First-principles data

gamma-trititanium pentaoxide in C2/c; MS2 (remark: doubtful: the average over energy may be far from the value at the Fermi level itself, and can even change the other way); electronic density of states near the Fermi level (within about 0.4 eV): 0.638 states/eV per atom